Simulation summary

[TM] Mg3HgTe2Se2 (space group Amm2, no. 38): effective mass of electrons = 0.13 mₑ
[PET-OMat-S (machine-learned potential)] ZnCu2GeS2Se2 (space group Fmm2, no. 42) (remark: without LO-TO splitting): maximum zone-center phonon frequency (no LO-TO splitting) = 314 cm⁻¹
[DFT-r2SCAN] zinc telluride (ZnTe), +0.75% shear strain between [110] and [001]: strain energy = 0.180 meV/atom, shearing stress = 0.252 GPa
[EAM (force field)] Ag2Au (space group C2/m, no. 12), -2.25% biaxial strain in the (001) plane: strain energy = 7.995 meV/atom, average in-plane normal stress (+ tensile, − compressive) = -3.572 GPa